Simulation summary

With DD-RSH-CAM, we obtain for a substitutional vanadium impurity at the Mg site in rutile magnesium fluoride (P4₂/mnm, tetragonal) a nearest-neighbor V-F distance (charge state +3) of 1.73 Å, a displacement of V from the lattice site in charge state +3 of 0.00 Å, a nearest-neighbor V-F distance (charge state +2) of 1.79 Å, a displacement of V from the lattice site in charge state +2 of 0.00 Å, a nearest-neighbor V-F distance (charge state +1) of 1.92 Å and a displacement of V from the lattice site in charge state +1 of 0.00 Å.